First-principles data

Q: What does HSE06 give for a (100)-oriented surface of In5P3As2 [I-4m2] (8.4 Å thick)?
A: The ionization energy is 5.47 eV.